First-principles data

Calculations on ordered CuGa0.5In0.5O2 (P-3m1, no. 164) with HSE03 yield a computed max. energy gap near EF of 1.659 eV and a computed E_gap (HOMO-LUMO) of 1.659 eV.